At the PBEsol + transition-state theory with r²SCAN vibrations level, tetragonal MoSi₂ (I4/mmm) (0.2 at.% excess Mo) (remark: the same calculation in r2SCAN missed its lab check on diffusion in compounds; may not be converged with the cell's size; a lower path may exist) shows a local Arrhenius slope −kB ∂ln D/∂(1/T) at 300 °C for net-transport, non-tracer D of Si within the basal plane of 1.30 eV, a log10[D_Si (cm² s⁻¹)] for net mass transport, not tracer diffusion, at 100 °C, ⊥ c of -21.5, a log10[D_Si (cm² s⁻¹)] for net mass transport, not tracer diffusion, at 300 °C, ⊥ c of -15.5 and a log10[D_Si (cm² s⁻¹)] for net mass transport, not tracer diffusion, at 400 °C, ⊥ c of -13.8.